Within optB88-vdW//r2SCAN+rVV10, the reaction Ru(tmm)(CO)3 → Ru(tmm)(CO)2* + CO (Ru(tmm)(CO)3 = tricarbonyl(trimethylenemethane)ruthenium) at a full inhibitor layer of (dimethylamino)trimethylsilane (bound by SiMe3(NMe2) + H* → SiC3H9* + C2H7N; 3.4 per nm²) on Si(100)-(2×1), with one OH and one H on each dimer, and every OH on the same side of the row (1.18 nm² cell) (remark: not checked against measurements; a surface atom is drawn up, over an unknown barrier; from a constrained structure, not a true saddle; its electronic state is in doubt; other bonds change too) is found to have an apparent barrier (transition state vs. separated reactants) of 4.71 eV, an activation energy from the adsorbed state of 5.25 eV and a shift of the transition-state energy by the inhibitor, inhibited less uninhibited surface, each at its best site of 3.76 eV.
The reaction CH3O3S* → CH3O2S* + O* at a full inhibitor layer of methanesulfonic acid (bound by MeSO3H → CH3SO3* + ½ H2; 5.6 per nm²) on pristine (100) surface of TiN (in-plane cell area 1.78 nm²) was studied in transition-state theory on r2SCAN+rVV10 (remark: this method missed its lab check on layers' densities and losses; faster ways of decomposing weren't searched; the product can fall back, so it assumes a further step that takes 1 s; the products may lie far above their lowest places; with estimated vibrations), where its log₁₀ of the net reaction rate per surface site (s⁻¹) at 150 °C, side reactions ignored equals -19.4, its log₁₀ of the net reaction rate per surface site (s⁻¹) at 250 °C, side reactions ignored equals -15.6, its log₁₀ of the net reaction rate per surface site (s⁻¹) at 350 °C, side reactions ignored equals -13.1 and its log₁₀ of the net reaction rate per surface site (s⁻¹) at 450 °C, side reactions ignored equals -11.2.
Within r2SCAN+rVV10, MoCl5 adsorbed on a full inhibitor layer of benzoic acid (bound by PhCOOH + OH* → C7H5O2* + H2O; 4.5 per nm²) on a-Al2O3 with a surface OH coverage of 7.2 per nm² (in-plane cell area 1.11 nm²) (remark: one patch of a glass that a learned potential made; the slab has a lower form) is found to have a closest Cl···H contact, Cl of the molecule to H of an inhibitor of 2.80 Å, a precursor Mo height relative to the top of the undisturbed layer (highest heavy atom) of 2.5 Å and a total Bader charge of the adsorbed molecule of -0.19 e.
Within transition-state theory on optB88-vdW//r2SCAN+rVV10, the reaction O-H* + Ru(EtCp)(dmpd) → O-Ru(EtCp)* + Hdmpd (Ru(EtCp)(dmpd) = (2,4-dimethylpentadienyl)(ethylcyclopentadienyl)ruthenium) at a full inhibitor layer of butylphosphonic acid (bound by BuPO3H2 + OH* → PC4H10O3* + H2O; 0.7 per nm²) on methylated a-SiO2 slab modeling SiOCH, bearing 2.8 Si-CH3 groups and 1.4 OH groups per nm² (supercell area 1.45 nm², p_gas = 10 Pa) (remark: not checked against measurements; from a constrained structure, not a true saddle; one patch of a glass that a learned potential made; the slab may have a lower form; the top may be a constrained point on the way into the layer; with estimated vibrations) is found to have a log10 of the first-order rate constant for reaction of the adsorbed species, in s⁻¹, at 250 °C of -6.0.
The reaction Ge-H* + Si3H8 → Ge-SiH3* + SiH3(SiH3) on Si0.5Ge0.5(100)-(2×1), with one H on each dimer atom (1.22 nm² cell) was studied in ωB97M-V//r2SCAN+rVV10 (remark: r2SCAN+rVV10 missed its lab check on barriers; one random arrangement of the alloy), where its activation energy from the adsorbed state equals 2.53 eV and its apparent barrier (transition state vs. separated reactants) equals 1.90 eV.
Within optB88-vdW//r2SCAN+rVV10, the reaction [C3H4F3S]* + Hf(NMe2)4 → NMe2* + [C3H4F3S]Hf(NMe2)3 (Hf(NMe2)4 = tetrakis(dimethylamido)hafnium) at a full inhibitor layer of CF3C2H4SH (bound by CF3C2H4SH + OH* → C3H4SF3* + H2O; 3.3 per nm²) on a-HfO2 with a surface OH coverage of 6.7 per nm² (in-plane cell area 1.19 nm²) (remark: not checked against measurements; from a constrained structure, not a true saddle; one patch of a glass that a learned potential made) is found to have an apparent barrier (transition state vs. separated reactants) of 0.58 eV and an activation energy from the adsorbed state of 1.64 eV.
The reaction [C2H5O]* + Hf(NMe2)4 → NMe2* + [C2H5O]Hf(NMe2)3 (Hf(NMe2)4 = tetrakis(dimethylamido)hafnium) at a full inhibitor layer of ethanol (bound by EtOH + OH* → C2H5O* + H2O; 5.7 per nm²), less one molecule per cell, on native cobalt oxide, modelled as wurtzite CoO(0001) with 5.7 bridging OH/nm² (in-plane cell area 1.40 nm²) was studied in optB88-vdW//r2SCAN+rVV10 (remark: not checked against measurements; in the adsorbed product the ligand only bridges to the surface; other bonds change too; this method nearly closes the oxide's gap), where its ΔE, separated reactants → adsorbed products equals -0.35 eV.
The reaction [C4H9S]* + HfCp2Me2 → Me* + [C4H9S]Hf(C5H5)2Me (HfCp2Me2 = bis(cyclopentadienyl)dimethylhafnium) at a full inhibitor layer of butanethiol (bound by BuSH → C4H9S* + ½ H2; 5.7 per nm²) on bare Ru(0001) (1.57 nm² cell) was studied in optB88-vdW//r2SCAN+rVV10 (remark: not checked against measurements; an inhibitor lifts off the surface, over an unknown barrier; from a constrained structure, not a true saddle), where its apparent barrier (transition state vs. separated reactants) equals 6.17 eV and its activation energy from the adsorbed state equals 6.90 eV.
The reaction AlCl3 → AlCl2* + Cl* at a full inhibitor layer of butanethiol (bound by BuSH → C4H9S* + ½ H2; 5.9 per nm²), less one molecule per cell, on clean molybdenum (110) surface (supercell area 1.54 nm², p_gas = 10 Pa) was studied in transition-state theory on rev-vdW-DF2//r2SCAN+rVV10 (remark: not checked against measurements; from a constrained structure, not a true saddle; the top may be a constrained point on the way into the layer; with estimated vibrations), where its log₁₀ of the net reaction rate per surface site (s⁻¹) at 150 °C, side reactions ignored equals -3.9, its log₁₀ of the net reaction rate per surface site (s⁻¹) at 250 °C, side reactions ignored equals -3.2 and its log₁₀ of the net reaction rate per surface site (s⁻¹) at 350 °C, side reactions ignored equals -2.7.
Within r2SCAN+rVV10, pentakis(dimethylamido)tantalum adsorbed on a full inhibitor layer of aniline (bound by aniline → C6H6N* + ½ H2; 5.4 per nm²) on bare Cu(111) (1.48 nm² cell) is found to have a shortest H(molecule)–H(inhibitor) distance of 2.21 Å, a precursor Ta height relative to the top of the undisturbed layer (highest heavy atom) of 4.4 Å and a total Bader charge of the adsorbed molecule of 0.00 e.
The reaction MoO2Br* + H2 → MoHO2* + HBr on a-TiO2 (4.1 OH/nm²) bearing O-MoO2Br* from O-H* + MoO2Br2 → O-MoO2Br* + HBr (in-plane cell area 1.46 nm²) was studied in HSE06-D3(BJ)//r2SCAN+rVV10 (remark: not checked against measurements; one patch of a glass that a learned potential made; the precursor's own reaction is doubtful), where its activation energy from the adsorbed state equals 1.29 eV, its apparent barrier (transition state vs. separated reactants) equals 1.17 eV, its ΔE, separated reactants → adsorbed products equals 0.65 eV, its ΔE, separated reactants → separated products equals 1.11 eV and its energy required to desorb the gaseous product equals 0.47 eV.
Tetrakis(dimethylamido)hafnium adsorbed on a full inhibitor layer of acetylacetone (enol) (bound by Hacac + OH* → C5H7O2* + H2O; 2.5 per nm²), less one molecule per cell, on disordered RuO2 layer on Ru(0001), with 3.8 OH per nm² (a model of ruthenium's native oxide) (in-plane cell area 1.57 nm²) was studied in optB88-vdW//r2SCAN+rVV10 (remark: not checked against measurements; its electronic state is in doubt; one patch of a glass that a learned potential made), where its adsorption energy for molecular (undissociated) adsorption, negative if favorable equals -1.77 eV.
The reaction [C4H12NSi]* + Ru(tmm)(CO)3 → [C4H12NSi]Ru(tmm)(CO)2* + CO (Ru(tmm)(CO)3 = tricarbonyl(trimethylenemethane)ruthenium) at a full inhibitor layer of bis(dimethylamino)dimethylsilane (bound by SiMe2(NMe2)2 + H* → SiC4H12N* + C2H7N; 2.0 per nm²) on amorphous MoO3 with 4.1 OH per nm² (a model of molybdenum's native oxide) (1.46 nm² cell, gas at 10 Pa) was studied in transition-state theory on HSE06-D3(BJ)//r2SCAN+rVV10 (remark: not checked against measurements; an unconfirmed saddle; one patch of a glass that a learned potential made; with estimated vibrations), where its E_a(from adsorbed state, 250 °C) in the Arrhenius rate law equals 1.78 eV, its log10 of the first-order rate constant for reaction of the adsorbed species, in s⁻¹, at 250 °C equals -4.0, its log10(k_−1/s⁻¹) for the reverse step at 250 °C equals 3.3 and its log10 γ (γ = reaction probability per collision) at 250 °C equals -17.4.
The initial uptake of Si3H8 with no inhibitor on bare Si0.5Ge0.5(100), with buckled dimers (p(2×2)) versus amorphous SiO2 with 4.1 OH per nm² (precursor at 10 Pa) was studied in transition-state theory on rev-vdW-DF2//r2SCAN+rVV10 (no better than guessing on published processes) (remark: this method missed its lab check on sticking probabilities; first steps on ideal surfaces, not a film's selectivity; one patch of a glass that a learned potential made; the limits are for a further step that takes 1 s or no time; the slab has a lower form; this approach missed its lab check on selectivity), where its common logarithm of the uptake rate on the bare SiGe surface normalized to that on SiO2 (lower limit, 500 °C) equals 6.3, its common logarithm of the uptake rate on the bare SiGe surface normalized to that on SiO2 (lower limit, 600 °C) equals 4.3, its log10 uptake rate ratio (bare SiGe over SiO2, 500 °C, upper bound) equals 7.9 and its log10 uptake rate ratio (bare SiGe over SiO2, 600 °C, upper bound) equals 7.0.
The reaction RuO4 → RuO3* + O* on W(110), with half a layer of O in threefold hollows (2×1) (1.13 nm² cell) was studied in RPBE//r2SCAN+rVV10 (remark: r2SCAN+rVV10 missed its lab check on barriers; a higher saddle may lie on the way; a lower path may exist; other bonds change too), where its apparent barrier (transition state vs. separated reactants) equals -4.46 eV.
Within transition-state theory on r2SCAN+rVV10, the reaction N-H* + MoCl5 → N-MoCl4* + HCl at a full inhibitor layer of butyltrihydroxysilane (bound by Si(nBu)(OH)3 + NH2* → SiC4H11O3* + NH3; 3.4 per nm²) on amorphous Si3N4 with 4.3 NH2 and 4.3 NH per 100 Å² of surface (supercell area 1.16 nm², p_gas = 10 Pa) (remark: not checked against measurements; a higher saddle may lie on the way; from a constrained structure, not a true saddle; its edge-sharing tetrahedra may be unusually reactive; its electronic state is in doubt; one patch of a glass that a learned potential made; the separated products may be too high; the slab has a lower form; with estimated vibrations) is found to have a log₁₀ of the net reaction rate per surface site (s⁻¹) at 250 °C, side reactions ignored of -23.5, a log₁₀ of the net reaction rate per surface site (s⁻¹) at 400 °C, side reactions ignored of -18.7 and a log₁₀ of the net reaction rate per surface site (s⁻¹) at 550 °C, side reactions ignored of -15.7.
Within transition-state theory on optB88-vdW//r2SCAN+rVV10, H2 adsorbed on amorphous WO3 with 4.1 OH per nm² (a model of tungsten's native oxide), carrying the product of O-H* + Ru(dmbd)(CO)3 → O-Ru(CO)3(dmbd·H)* (supercell area 1.46 nm², p_gas = 10 Pa) (remark: not checked against measurements; one patch of a glass that a learned potential made) is found to have a log10 of the fractional coverage of physisorbed or chemisorbed intact molecules in equilibrium with the gas at 250 °C, not counting reactions of -7.3.
The reaction [C4H9S]* + MoO2Cl2 → Cl* + [C4H9S]MoO2Cl at a full inhibitor layer of butanethiol (bound by BuSH + OH* → C4H9S* + H2O; 5.5 per nm²), less one molecule per cell, on hydroxylated wurtzite ZnO(0001), with 5.6 bridging OH per nm² (1.44 nm² cell) was studied in rev-vdW-DF2//r2SCAN+rVV10 (remark: not checked against measurements; from a constrained structure, not a true saddle; the polar slab has an unscreened field; the top may be a constrained point on the way into the layer), where its apparent barrier (transition state vs. separated reactants) equals 0.51 eV.